Simulation summary

compound	case	theory	remark	mean ICOHP of the intact back bonds to Sr, Ti before the modification (surface O bonded to 2 H of the added atoms) [eV]	mean ICOHP of the intact back bonds to Sr, Ti after the modification (surface O bonded to 2 H of the added atoms) [eV]
initially bare tetragonal SrTiO3(001), SrO-ended, after adsorbing 14.9 HCl per nm²	1.21 nm² cell	r2SCAN+rVV10	a lower structure may exist; a rebuilt layer, which a real surface needn't reach; from a provisional projection	-3.64	-1.85